crystal & space group & method & remark & energy of mixing from Sc6As3Sb2Bi and Sc6P3Sb2Bi in the C2/m structure [meV/atom] \\
\hline
Sc6As2PSb2Bi & C2/m & LDA (VWN) & doubtful: it includes the strain energy of another functional's geometry & 0.630 \\